First-principles data

| crystal | system | theory | remark | Hirshfeld magnetic moment of Ga [μ_B] | total spin moment M$_{tot}$ [μ_B] |
|---|---|---|---|---|---|
| lone gallium adatom on suspended monolayer 1H-WSe$_2$ with one W vacancy and its entire first Se coordination shell of six atoms also vacant | adsorbed state, relaxed | r2SCAN+rVV10 | the spin state depends on the k-mesh | 0.00 | 3 |
| single Ga atom on freestanding pristine monolayer HfSe$_2$ in the 1T phase | adsorbed state, relaxed | r2SCAN+rVV10 | the spin state depends on the k-mesh | 0.00 | 1 |